According to HSE06, oxygen vacancy with 2 incorporated hydrogen atoms near the interface of amorphous Al₂O₃ on amorphous InGa₃Zn₂O₈ (1.1 Å deep in a-InGa₃Zn₂O₈, measured from interface 1) (remark: one site in one model; a metastable level; this method missed its lab check) has an ε(+1/0) − E_VBM, a-InGa₃Zn₂O₈ of 1.49 eV.